N$_{2}$ at Al-terminated ZrAl$_{3}$(110) (D0₂₃ phase) / rev-vdW-DF2 (remark: this method missed its lab check) / adsorption energy (negative values indicate binding): -0.76 eV / E$_{f}$ (vs. NH$_{3}$(g), H$_{2}$(g)): 0.93 eV
RuO$_{4}$ adsorbed on hydroxylated m-HfO$_{2}$(001), 7.6 bridging OH nm⁻², coverage 0.95 per nm², intact / r²SCAN+rVV10 (remark: not checked against measurements) / E$_{ads}$ (negative for stable adsorption): -0.76 eV
Rh(C2H4)2(acac) adsorbed on Rh(211) precovered with 11.2 H per nm², 1.78 nm² cell, acac: acetylacetonate / r²SCAN+rVV10//rev-vdW-DF2 (remark: the same calculation in rev-vdW-DF2 missed its lab check on clean surfaces; the slab's lower magnetic state isn't used) / adsorption energy (negative values indicate binding): -2.69 eV / ΔE$_{ads}$ relative to the clean surface (positive = weaker adsorption): 0.69 eV
H$_{2}$O on the hfac-covered Ru(0001) surface (1.3 hfac nm⁻²), 1.59 nm² cell, hfac: hexafluoroacetylacetonate / optB88-vdW//rev-vdW-DF2 (remark: the same calculation in rev-vdW-DF2 missed its lab check on clean surfaces) / adsorption energy (negative values indicate binding): -1.20 eV
H2O2 adsorbed on bare Pt(111), coverage 0.94 per nm², intact / RPBE (remark: the same calculation in r2SCAN+rVV10 missed its lab check; at best metastable, as a reacted form is lower in r2SCAN+rVV10) / E$_{ads}$ (negative for stable adsorption): -0.04 eV
adsorbed CO on θ-CuAl$_{2}$(101) with mixed Al/Cu termination / r²SCAN+rVV10//rev-vdW-DF2 (remark: the same calculation in rev-vdW-DF2 missed its lab check) / adsorption energy (negative values indicate binding): -0.74 eV / energy of formation from CH$_{4}$(g), H$_{2}$O(g) and H$_{2}$(g): 2.33 eV
adsorbed AlH$_{2}$(N(CH$_{3}$)$_{2}$) on RuAl(110) with Al/Ru termination / r²SCAN+rVV10//rev-vdW-DF2 (remark: the same calculation in rev-vdW-DF2 missed its lab check; the slab's lower magnetic state isn't used) / adsorption energy (negative values indicate binding): -4.32 eV / formation energy relative to Al(s), CH$_{4}$(g), NH$_{3}$(g) and H$_{2}$(g): -1.57 eV
adsorbed diethylzinc on clean GaSb(110), coverage 0.63 per nm², intact / ωB97M-V//r²SCAN+rVV10 (remark: the same calculation in r2SCAN+rVV10 missed its lab check; at best metastable, as a reacted form is lower in r2SCAN+rVV10) / E$_{ads}$ (negative for stable adsorption): -0.95 eV
PH$_{3}$ adsorbed on fluorinated rutile GeO$_{2}$(110) with 5.6 terminal and 5.6 bridging F per nm², coverage 0.93 per nm², intact / HSE06-D3//r²SCAN+rVV10 (remark: not checked against measurements; depends on the slab's thickness) / E$_{ads}$ (negative for stable adsorption): -0.27 eV
adsorbed CH$_{3}$Br on Sc–Si-terminated ScSi(010) (lattice constants ordered c < a < b) / r²SCAN+rVV10//rev-vdW-DF2 (remark: the same calculation in rev-vdW-DF2 missed its lab check) / adsorption energy (negative values indicate binding): -0.73 eV / energy of formation from CH$_{4}$(g), HBr(g) and H$_{2}$(g): 0.12 eV
EtOH adsorbed on chlorinated α-Al2O3(0001), with 5.1 terminal Cl and 5.1 bridging OH per nm², coverage 0.73 per nm², intact / r²SCAN+rVV10 (remark: not checked against measurements) / E$_{ads}$ (negative for stable adsorption): -1.13 eV
SiMe3Cl adsorbed on GaN(0001), with three Cl for every four top Ga atoms, coverage 0.95 per nm², intact / r²SCAN+rVV10 (remark: not checked against measurements; the slab has an unscreened polarization field) / E$_{ads}$ (negative for stable adsorption): -0.36 eV
Si$_{2}$H$_{6}$/TaSi$_{2}$(10$\bar{1}$2) (Si termination, N(CH$_{3}$)$_{2}$ precoverage 3.9 nm⁻²), 1.53 nm² cell / r²SCAN+rVV10//rev-vdW-DF2 (remark: the same calculation in rev-vdW-DF2 missed its lab check on clean surfaces; an adsorbed state may be short-lived) / adsorption energy (negative values indicate binding): -0.34 eV
Al(CH$_{3}$)$_{3}$ adsorbate on the CoAl(110) slab with mixed Al–Co termination and a pre-existing adlayer of 3.3 CH$_{2}$CHCH$_{2}$ units per nm², 0.91 nm² cell / r²SCAN+rVV10//rev-vdW-DF2 (remark: the same calculation in rev-vdW-DF2 missed its lab check on clean surfaces; the slab's lower magnetic state isn't used) / adsorption energy (negative values indicate binding): -1.25 eV
N$_{2}$ adsorbed at the bare (100) facet of MgO, coverage 0.71 per nm², intact / rev-vdW-DF2//r²SCAN+rVV10 / E$_{ads}$ (negative for stable adsorption): -0.15 eV
AlH$_{3}$(N(CH$_{3}$)$_{3}$) adsorbed on Al/Ir-terminated IrAl(110) precovered with 2.9 PF$_{3}$ per nm², 1.02 nm² cell / r²SCAN+rVV10//rev-vdW-DF2 (remark: the same calculation in rev-vdW-DF2 missed its lab check on clean surfaces; a bond is so stretched that an adsorbate may be little more than its pieces; it may split as it lands) / adsorption energy (negative values indicate binding): -3.85 eV / ΔE$_{ads}$ relative to the clean surface (positive = weaker adsorption): 0.38 eV
pyridine adsorbed on bare monoclinic ZrO2(001), coverage 0.93 per nm², intact / ωB97M-V//r²SCAN+rVV10 (remark: the surface is metastable, as it has a lower form; a bond of the surface opens) / E$_{ads}$ (negative for stable adsorption): -2.12 eV
O$_{2}$ adsorbed on an α-cristobalite SiO$_{2}$(101) slab carrying 4.9 Si-H per nm², coverage 0.61 per nm², intact / HSE06-D3//r²SCAN+rVV10 (remark: not checked against measurements; at best metastable, as a reacted form is lower in r2SCAN+rVV10) / E$_{ads}$ (negative for stable adsorption): -0.10 eV
trisilylamine adsorbed on β-Si3N4(0001) with 6.0 OH and 6.0 NH per nm², coverage 0.67 per nm², intact / HSE06-D3//r²SCAN+rVV10 (remark: not checked against measurements; the surface is metastable, as it has a lower form) / E$_{ads}$ (negative for stable adsorption): -0.69 eV
surface-bound HI on aluminum-terminated Ni$_{2}$Al$_{3}$(10$\bar{1}$1) / optB88-vdW//rev-vdW-DF2 (remark: the same calculation in rev-vdW-DF2 missed its lab check; some starts fell apart, so it may be short-lived) / adsorption energy (negative values indicate binding): -0.46 eV
Co(iPr-amd)2 adsorbed on Co/Si-terminated CoSi(100) precovered with 14.1 Si per nm², 1.56 nm² cell, iPr-amd: N,N'-diisopropylacetamidinate / RPBE//rev-vdW-DF2 (remark: the same calculation in rev-vdW-DF2 missed its lab check on clean surfaces; may be bound too weakly, as this method favours another spin) / adsorption energy (negative values indicate binding): 0.58 eV
AlEt3 adsorbed on bare hexagonal La2O3(0001), coverage 0.83 per nm², intact / ωB97M-V//r²SCAN+rVV10 (remark: not checked against measurements; counts from the monomer, though the vapour can be largely dimers) / E$_{ads}$ (negative for stable adsorption): -2.57 eV
Al(CH$_{3}$)$_{2}$Cl/Al$_{3}$Ta(110) (Al termination, CH$_{3}$O precoverage 8.6 nm⁻²), 1.4 nm² cell / r²SCAN+rVV10//rev-vdW-DF2 (remark: the same calculation in rev-vdW-DF2 missed its lab check on clean surfaces; an adsorbed state may be short-lived; the layer has a lower arrangement that the search missed) / adsorption energy (negative values indicate binding): -0.55 eV
ScCl3 adsorbed on Al/Sc-terminated Al3Sc(111) precovered with 8.6 CH3 per nm², 1.16 nm² cell / optB88-vdW//rev-vdW-DF2 (remark: the same calculation in rev-vdW-DF2 missed its lab check on clean surfaces; the layer rearranges into a higher form than its reference, and a lower one may exist) / adsorption energy (negative values indicate binding): -1.67 eV
SiMe3(NHSiMe3) adsorbed on chlorinated rutile TiO2(110), with 2.6 terminal Cl and 2.6 bridging Cl per nm², coverage 0.87 per nm², intact / r²SCAN+rVV10 (remark: not checked against measurements; depends on the slab's thickness) / E$_{ads}$ (negative for stable adsorption): -0.90 eV
N$_{2}$H$_{4}$ on the hfac-covered Ir(211) surface (1.6 hfac nm⁻²), 1.82 nm² cell, hfac: hexafluoroacetylacetonate / RPBE//rev-vdW-DF2 (remark: the same calculation in rev-vdW-DF2 missed its lab check on clean surfaces) / adsorption energy (negative values indicate binding): -1.93 eV
AlH3(N(CH3)3) adsorbed on Al/Ni-terminated NiAl(110) precovered with 3.7 (Cp) per nm², 1.64 nm² cell / RPBE//rev-vdW-DF2 (remark: the same calculation in rev-vdW-DF2 missed its lab check on clean surfaces; the layer rearranges into a higher form than its reference, and a lower one may exist) / adsorption energy (negative values indicate binding): 0.13 eV
H2 adsorbed on fluorinated rutile SnO2(110), with 4.7 terminal F and 4.7 bridging F per nm², coverage 0.78 per nm², intact / ωB97M-V//r²SCAN+rVV10 (remark: not checked against measurements; depends on the slab's thickness) / E$_{ads}$ (negative for stable adsorption): -0.09 eV
atomic Cl adsorbed on Ni-terminated δ-Ni2Si(100) (axes b < a < c) precovered with 5.7 SiCl per nm², 1.05 nm² cell / optB88-vdW//rev-vdW-DF2 (remark: the same calculation in rev-vdW-DF2 missed its lab check on clean surfaces; the layer rearranges into a higher form than its reference, and a lower one may exist) / adsorption energy (negative values indicate binding): -3.15 eV / ΔE$_{ads}$ relative to the clean surface (positive = weaker adsorption): 0.35 eV
Ta(NMe2)5 adsorbed on bare NiSi(010), in the setting Pnma, whose b is the shortest axis, coverage 0.44 per nm², intact / r²SCAN+rVV10 (remark: not checked against measurements; the thin slab distorts; the surface is metastable, as it has a lower form; at best metastable, as a reacted form is lower in r2SCAN+rVV10) / E$_{ads}$ (negative for stable adsorption): -1.58 eV
adsorbed BH$_{3}$ on Mo(110) with preadsorbed N(CH$_{3}$)$_{2}$ at 4.5 per nm², 1.12 nm² cell / optB88-vdW//rev-vdW-DF2 (remark: the same calculation in rev-vdW-DF2 missed its lab check on clean surfaces; the layer rearranges into a higher form than its reference, and a lower one may exist) / adsorption energy (negative values indicate binding): -2.21 eV / ΔE$_{ads}$ relative to the clean surface (positive = weaker adsorption): 0.60 eV
O$_{3}$/F-terminated TiN(111), the F filling every site of the would-be next N layer, coverage 1.08 per nm², intact / vdW-DF2 (remark: not checked against measurements; an idealized termination; at best metastable, as a reacted form is lower in r2SCAN+rVV10; a bond of the surface opens) / E$_{ads}$ (negative for stable adsorption): -2.45 eV